Calculated properties

Calculations on orthorhombic Sr2CaPd4In3 in C222 with AM05 yield a DOS near EF (about ±0.4 eV) of 0.542 states/eV per atom. Calculations on a Nb dopant on a Hf site (Nb_Hf) in hexagonal Hf2Zr3Sb3 in P6_3/mcm (1 in 8) with MS1 yield a DOS near EF (about ±0.4 eV) of 0.803 states/eV per atom. With r²SCAN, we obtain for cubic NbCo4Ni in F-43m a DOS near EF (about ±0.4 eV) of 1.069 states/eV per atom, a spin polarisation of the electronic states near the Fermi level of -58.83 % and a maximum local spin moment of 1.770 μ_B. Calculations on 1T-SiTe2 in P-3m1 with LDA yield a DOS near EF (about ±0.4 eV) of 0.449 states/eV per atom. Calculations on hexagonal Sr7Ag3 in P6_3mc with HSE12s yield a DOS near EF (about ±0.4 eV) of 0.773 states/eV per atom. With rVV10, we obtain for the neutral S vacancy (Vac_S) (site 4 of 4) in hexagonal TaWV2S8 in P-6m2 (36-atom cell) a DOS near EF (about ±0.4 eV) of 0.421 states/eV per atom, a spin polarisation of the electronic states near the Fermi level of -24.11 %, a net μ_spin per cell of 5.517 μ_B and a maximum local spin moment of 0.841 μ_B. With PBEsol, we obtain for monoclinic Ca2Cu2Sn in C2/c a DOS near EF (about ±0.4 eV) of 0.390 states/eV per atom, a VRH shear modulus G of 28.21 GPa, a Hill Young's modulus EH of 72.69 GPa, a VRH Poisson's ratio of 0.288, a polycrystalline longitudinal sound velocity of 4.317 km s⁻¹ and a transverse wave speed cT in a polycrystalline solid of 2.355 km s⁻¹. With r²SCAN, we obtain for an Au dopant on a Co site (Au_Co) in tetragonal Mn2Fe5Co in I4/mmm (1 in 4) a DOS near EF (about ±0.4 eV) of 0.751 states/eV per atom, a spin polarisation of the electronic states near the Fermi level of -50.93 %, a net μ_spin per cell of 86.72 μ_B and a maximum local spin moment of 3.500 μ_B. With rVV10, we obtain for trigonal NbMo3Se6Te2 in P3m1 a DOS near EF (about ±0.4 eV) of 0.282 states/eV per atom. With SOGGA, we obtain for a P dopant on an As site (P_As) in tetragonal Hf2Ni9As in P4/mmm (1 in 4) a DOS near EF (about ±0.4 eV) of 0.446 states/eV per atom. Calculations on a neutral Pt vacancy (site 4 of 4) in Sc2MnPt9 in P4/mmm (24-atom cell) with r²SCAN yield a DOS near EF (about ±0.4 eV) of 0.653 states/eV per atom, a spin polarisation of the electronic states near the Fermi level of 7.57 %, a net μ_spin per cell of 8.819 μ_B and a maximum local spin moment of 4.256 μ_B. Calculations on K substituting for Nb in A15 Nb3Ge in Pm-3n (1 in 24) with HSE06 yield a DOS near EF (about ±0.4 eV) of 0.656 states/eV per atom.